First-principles data

Within DFT (PBEsol), HgCd<sub>2</sub>Mg<sub>2</sub>S<sub>5</sub> (R3m, rhombohedral) (-1.5% [0001] uniaxial strain) is found to have an average strain perpendicular to the loading direction of 0.475 %.
Within DFT (PBEsol), SrHfSb2Se2 (P4mm) is found to have a min. optical phonon freq. at Γ (imag. as negative) of -30.66 cm-1.
Within DFT (PBEsol), Na<sub>3</sub>PSe<sub>4</sub> (I-43m, cubic) (lattice fixed to that of Na<sub>3</sub>SbSe<sub>4</sub>) is found to have a birefringence Δn (n<sub>e</sub> − n<sub>o</sub>) of 0.000.
Within PBE0@PBE, AlGaAsSb (R3m, rhombohedral) is found to have a calculated bandgap of 1.45 eV.
Within EAM (force field), Pt<sub>2</sub>Co<sub>3</sub>Fe<sub>5</sub> (R-3m, rhombohedral) is found to have a min. optical phonon freq. at Γ (imag. as negative) of 92.06 cm-1.
Within DFT (PBEsol), LaCuOSe (P4/nmm) (-0.5% biaxial strain in the (110) plane) is found to have a relative change in the (110) interplanar spacing of 0.408 %.
Within DFT (PBE), D022 Ni<sub>3</sub>V (I4/mmm, tetragonal) (pressure: 4 GPa) is found to have an electronic DOS in a window of about ±0.2 eV centered on the Fermi energy of 0.682 states/eV per atom, a Fermi velocity averaged over the Fermi surface of 2.679 10⁵ m/s, an isotropically averaged Drude plasma energy of 3.796 eV, an ab-plane unscreened plasma frequency of 3.853 eV, a c-axis Drude plasma frequency of 3.679 eV and a bulk resistivity × MFP, directional mean of 11.88 10⁻¹⁶ Ω m².
MnCrPGe (P3m1, trigonal) was studied in PET-OMat-S (machine-learned potential) (remark: not the ground state), where its min. optical phonon freq. at Γ (imag. as negative) equals 166.7 cm-1.
Within DFT (PBEsol), GaInCu<sub>2</sub>O<sub>4</sub> (P-3m1, trigonal) is found to have an E<sub>form</sub> of -1.24 eV atom⁻¹.
WSeTe (P6<sub>3</sub>mc, hexagonal) was studied in GW (G₀W₀@LDA) (remark: doubtful), where its calculated direct band gap equals 1.496 eV.
Within PET-MAD-S 1.6 (machine-learned potential), SnTi<sub>3</sub> (Pm-3m, cubic) is found to have a G<sub>VRH</sub> of 40.04 GPa, a Young's modulus (Voigt–Reuss–Hill average) of 106.4 GPa, a C<sub>11</sub> of 129.6 GPa, a C<sub>12</sub> of 90.95 GPa, a C<sub>44</sub> of 64.93 GPa and a Poisson's ratio (Voigt–Reuss–Hill average) of 0.329.
Mo<sub>2</sub>SbS<sub>2</sub> (P2<sub>1</sub>/m, monoclinic) ((001)-plane biaxial strain: -2%) was studied in RPBE, where its electronic DOS in a window of about ±0.2 eV centered on the Fermi energy equals 0.334 states/eV per atom.